* ordered Sn$_{0.5}$Si$_{2.5}$N$_{4}$ [F-43m, cubic]: rev-vdW-DF2 hole mass (harmonic mean over directions) 0.886 m_e
* RbGaTe2 [Ama2]: TASK hole mass (harmonic mean over directions) 0.938 m_e
* C$_{7}$H$_{7}$ClN$_{2}$S [P-1, triclinic], P = 2 GPa: HSEsol (remark: doubtful) hole mass (harmonic mean over directions) 2.203 m_e
* Ca2SOCl2 [C2]: rSCAN hole mass (harmonic mean over directions) 1.722 m_e
* Bi2AlS4I [C2/m]: DFT-PBEsol (remark: doubtful) hole mass (harmonic mean over directions) 0.887 m_e
* WCa$_{3}$O$_{6}$ [Fm-3m, cubic], P = 3 GPa: DFT-r2SCAN (remark: doubtful) hole mass (harmonic mean over directions) 1.495 m_e
* Ca$_{5}$B$_{3}$O$_{9}$F [Cm, monoclinic]: MS1 (remark: doubtful) hole mass (harmonic mean over directions) 3.199 m_e
* PbAg2GeO4 [I222]: mTASK hole mass (harmonic mean over directions) 0.927 m_e
* Al$_{2}$Sr$_{3}$O$_{6}$ [I4/mmm, tetragonal]: DFT-r2SCAN hole mass (harmonic mean over directions) 1.085 m_e
* MgZn2InGaO6 [Pm], +1% biaxial strain in the (001) plane: DFT-PBEsol hole mass (harmonic mean over directions) 0.839 m_e, energy relative to the unstrained cell 1.994 meV/atom, mean in-plane stress, positive in tension 2.815 GPa
* SnSr$_{2}$O$_{4}$ [P4$_{2}$/ncm, tetragonal], +3.6% (001) biaxial strain, out-of-plane dimension fixed: DFT-PBEsol hole mass (harmonic mean over directions) 6.504 m_e, energy relative to the unstrained cell 25.92 meV/atom, mean in-plane stress, positive in tension 7.403 GPa
* AlAsO$_{4}$ [P1, triclinic]: DFT-PBEsol (remark: doubtful) hole mass (harmonic mean over directions) 5.505 m_e
* β-acetonitrile (C2H3N) [Cmc21]: r2SCAN+D4 (remark: doubtful) hole mass (harmonic mean over directions) 1.893 m_e
* CO$_{2}$-III [Cmce, orthorhombic], P = 2 GPa: DFT (LDA) hole mass (harmonic mean over directions) 2.562 m_e
* ordered Mg$_{0.4}$Cd$_{0.4}$Zn$_{0.2}$Se [P1, triclinic], in the Mg$_{2}$Cd$_{2}$ZnS$_{5}$ lattice: DFT-r2SCAN (remark: doubtful) hole mass (harmonic mean over directions) 0.432 m_e
* MoK$_{2}$OCl$_{5}$ [I4mm, tetragonal], under uniaxial strain of -3% in the [100] direction: DFT-r2SCAN hole mass (harmonic mean over directions) 2.024 m_e, largest spin moment on one atom 0.875 μB, energy relative to the unstrained cell 1.968 meV/atom, uniaxial stress, positive in tension -0.790 GPa
* CsLiZrF6 [P312], +3% biaxial strain in the (0001) plane, other dimensions held: vdW-DF-cx hole mass (harmonic mean over directions) 3.304 m_e
* C3H5NO2 [P-1]: r2SCAN+D3(BJ) (remark: doubtful) hole mass (harmonic mean over directions) 3.259 m_e
* Zn$_{5}$HgS$_{4}$Te$_{2}$ [R3, rhombohedral]: DFT-r2SCAN hole mass (harmonic mean over directions) 0.338 m_e
* C$_{15}$H$_{10}$Se$_{2}$ [P-1, triclinic]: rVV10 (remark: doubtful) hole mass (harmonic mean over directions) 4.928 m_e
* AgKO$_{2}$ [Pmmm, orthorhombic], (001) in-plane biaxial strain of -3%: DFT-r2SCAN (remark: doubtful) hole mass (harmonic mean over directions) 1.697 m_e
* ScPS$_{4}$ [P-1, triclinic], (001) in-plane biaxial strain of -0.75%: rMS-RPBEl hole mass (harmonic mean over directions) 1.267 m_e
* CuBa$_{2}$LiP$_{2}$ [P-6m2, hexagonal]: DFT-r2SCAN hole mass (harmonic mean over directions) 0.227 m_e
* KNbO3 [P4mm]: DFT-r2SCAN (remark: doubtful) hole mass (harmonic mean over directions) 1.494 m_e
* brannerite-type V$_{2}$ZnO$_{6}$, under uniaxial strain of +2% in the [001] direction: DFT-PBEsol hole mass (harmonic mean over directions) 1.346 m_e
* C$_{24}$H$_{22}$N$_{2}$O$_{4}$ [P-1, triclinic], P = 1.5 GPa: GLLB-SC (remark: doubtful) hole mass (harmonic mean over directions) 2.231 m_e
* ordered In$_{0.75}$Al$_{0.25}$P$_{0.75}$As$_{0.25}$ [Cm, monoclinic], (010) in-plane biaxial strain of +2.4%: DFT-r2SCAN hole mass (harmonic mean over directions) 0.190 m_e, energy relative to the unstrained cell 12.39 meV/atom, mean in-plane stress, positive in tension 3.245 GPa
* Li12As2BiP [Imm2], -3.6% uniaxial strain along [010]: DFT-r2SCAN (remark: doubtful) hole mass (harmonic mean over directions) 0.466 m_e
* Na2SrSe2 [P-3m1], -1% biaxial strain in the (11-20) plane: DFT-PBEsol (remark: doubtful: two programs disagree under PBEsol) hole mass (harmonic mean over directions) 0.708 m_e
* Mg4HgS4Te [Cm]: DFT-PBEsol (remark: doubtful) hole mass (harmonic mean over directions) 0.500 m_e
* Cd$_{2}$Ge$_{3}$O$_{8}$ [C2/m, monoclinic], +2.4% [100] uniaxial strain, lateral dimensions fixed: DFT-r2SCAN (remark: doubtful) hole mass (harmonic mean over directions) 1.888 m_e
* LiICl$_{2}$ [P6$_{3}$/mmc, hexagonal], P = 0.5 GPa: DFT-PBEsol hole mass (harmonic mean over directions) 0.828 m_e, median energy of the optical transitions 5.663 eV